Sr2SnTe2S2 (space group P21/m) | r²SCAN+rVV10 | heat of formation -1.4 eV/atom
La₂Ni₂Ga (space group Immm) | r2SCAN | CIELAB lightness L* 80 | CIELAB a* (+ red, − green) 1 | yellowness (b*) 1 | CIELAB chroma 1